## Ga₃Al₂As₄Sb(11-20) slab in R3m, film 4.1 angstroms in thickness
PBEsol results
electron affinity χ: 3.76 eV

## ilmenite-type LiTaO₃(0001) slab, film 14.5 angstroms in thickness
PBE results
electron affinity χ: 2.20 eV

## rutile GeO₂(100) slab in P4₂/mnm, film 15.6 angstroms in thickness
PBE results
electron affinity χ: 6.59 eV

## Bi₂InSbTe₃Se₃, point defect Se_Te (q = 0) (next to 1 Bi and 2 In) in a sheet, 20-atom supercell
HSE06@PBE results
remark: doubtful
electron affinity χ: 4.64 eV

## WMoSe4 in Pmmn, sheet, 2 layers
PBE+D3(BJ) results
electron affinity χ: 3.84 eV

## 3R-WS₂, 2D form, 1 monolayer
revTPSS results
electron affinity χ: 3.90 eV

## Al₃N₂As(100) slab in Imm2, film 8.2 angstroms in thickness
PBEsol results
electron affinity χ: 3.84 eV

## Sb₂Te₃ in Pnma, 2D form, N = 2 layers
HSE06@PBE results
electron affinity χ: 3.90 eV

## HfO₂, thin (100)-oriented layer, around 10 Å in thickness
r2SCAN results
electron affinity χ: 2.76 eV

## GeSiO4 in C2221, (110) surface, 15.0 Å film
PBEsol results
electron affinity χ: 4.33 eV

## pseudobrookite-type MgTi₂O₅(001) slab, film 10.1 angstroms in thickness
PBEsol results
electron affinity χ: 3.95 eV

## In₂AlAs₂Sb(010) slab in Imm2, film 4.3 angstroms in thickness
PBEsol results
electron affinity χ: 3.79 eV

## InAlS3 in Cm, sheet, 3 layers
HSE06 results
remark: doubtful
electron affinity χ: 5.21 eV

## LiCrPBr(11-20) slab in P3m1, film 5.3 angstroms in thickness
PBE results
electron affinity χ: 4.39 eV

## InAs in Pa-3, (001) surface, 11.3 Å film
PBE results
electron affinity χ: 4.41 eV
observed: InAs (phase not stated): electron affinity 4.9 eV (vacuum-cleaved surface)

## Si₃GeSn₂(100) slab in Imm2, H-passivated thin film, t = 6.2 Å
revPBE results
electron affinity χ: 3.48 eV

## Ga₂InPAs₂(100) slab in I-4m2, film 6.1 angstroms in thickness
PBEsol results
electron affinity χ: 4.89 eV

## w-BN(10-10) slab, film 8.8 angstroms in thickness
HSE06 results
electron affinity χ: 1.99 eV
observed: BN (cubic, F-43m): electron affinity -0.3 eV

## PdAs2 in Pa-3, (001) surface, 6.1 Å film
r2SCAN results
electron affinity χ: 4.93 eV

## Pb₃Bi₂Sb₄Te₁₂, 2D form
HSE06 results
electron affinity χ: 4.32 eV

## CaGaGeH(11-20) slab in P3m1, film 4.2 angstroms in thickness
PBE results
electron affinity χ: 3.50 eV

## In2GaSe2S, sheet
PBE0@PBE results
remark: doubtful
electron affinity χ: 3.88 eV

## ordered AlP₀.₆As₀.₄(11-20) slab in R3m, film 7.9 angstroms in thickness
HSE06 results
electron affinity χ: 4.12 eV

## W₃Se₅S, 2D form
PBE results
remark: doubtful
electron affinity χ: 3.26 eV

## InScSe₃(11-20) slab in P6₃/mmc, film 8.6 angstroms in thickness
PBE results
electron affinity χ: 4.20 eV

## ordered Hf₀.₅Ti₀.₅S₂(010) slab in Pc, film 6.2 angstroms in thickness
PBE results
electron affinity χ: 5.34 eV

## GeSnSTe in Amm2, 2D form, 1 monolayer
HSE06 results
remark: doubtful
electron affinity χ: 3.63 eV

## B6C3SeS2, sheet
PBE results
remark: doubtful
electron affinity χ: 3.49 eV

## BaTeO3 in P21/m, (001) surface, 13.5 Å film
SCAN results
electron affinity χ: 2.32 eV

## ordered Mg₀.₈Cd₀.₂O(010) slab in Immm, film 6.5 angstroms in thickness
LDA results
electron affinity χ: 3.00 eV

## PdP₂(100) slab in C2/c, film 5.9 angstroms in thickness
r2SCAN results
electron affinity χ: 4.90 eV

## CaCl₂ in R-3m, 2D form, 1 monolayer
HSE06@PBE results
electron affinity χ: 1.66 eV